Computed values

PBEsol run on ordered Sn₀.₂₅Ge₀.₅Si₀.₂₅O₂ (P2/m), -0.5% biaxial strain in the (001) plane finished: volume = 9.6 Å3/atom
PET-OMAD-S (machine-learned potential) run on NbHf₂N₃ (P3̄m1), +3% uniaxial strain along [0001] finished: volume = 11.2 Å3/atom
MACE-MPA-0 (machine-learned potential) run on ordered In₀.₅Ga₀.₅As₀.₅Sb₀.₅ (P3m1) finished: volume = 30.2 Å3/atom
PBEsol run on SnNiCoS₄ (Cm) finished: volume = 17.7 Å3/atom
PET-OMAD-S (machine-learned potential) run on WNbO₄ (Cmmm) finished: volume = 11.3 Å3/atom
PBEsol run on GeSi13 (R3) finished: volume = 20.2 Å3/atom
PET-OMAD-S (machine-learned potential) run on Na₃AsS₄ (P4̄2₁c), at 3 GPa finished: volume = 19.5 Å3/atom
PBEsol run on SnSiO4 (Pc), +1.5% biaxial strain in the (001) plane finished: volume = 17.7 Å3/atom
r²SCAN run on W₂CGe (R3̄m) finished: volume = 13.5 Å3/atom
r2SCAN+rVV10 run on MgPbSe₂ (P6̄m2) finished: volume = 33.2 Å3/atom
MACE-MPA-0 (machine-learned potential) run on ordered Sn₁.₅Ge₀.₅SiN₄ (Pm) finished: volume = 14.0 Å3/atom
PET-OMat-S (machine-learned potential) run on PbSi₅C₆ (P3m1) finished: volume = 11.7 Å3/atom
PBE run on GaInNAs (Pm), -0.5% biaxial strain in the (001) plane finished: volume = 19.4 Å3/atom
MACE-MPA-0 (machine-learned potential) run on Fe3Co2Pt (P4/mmm) finished: volume = 12.5 Å3/atom
PBEsol run on Mo₂TaZr₂Hf (Imm2) finished: volume = 19.0 Å3/atom
PBE+U run on Ni₂K₂Rb₂O₅ (P2₁/c) finished: volume = 18.2 Å3/atom